Calculated properties

The (010) surface of MnPd4Zn [P21/m] (8.3 Å film) was studied in r²SCAN (remark: not the ground state; doubtful: it includes the strain energy of another functional's geometry), where its surface formation energy equals 1.57 J/m^2. A (10-10)-oriented surface of trigonal Ag3In [P-3m1] (5.2-Å-thick slab) was studied in PBEsol, where its surface formation energy equals 0.66 J/m^2. Within MEAM (force field), a (100)-oriented surface of tetragonal Ni2Pt [I4/mmm] (5.3-Å-thick slab) is found to have a surface formation energy of 1.70 J/m^2. Within PET-OMat-S (machine-learned potential), a (10-10)-oriented surface of cinnabar-type CdTe (17.0-Å-thick slab) is found to have a surface formation energy of 0.29 J/m^2.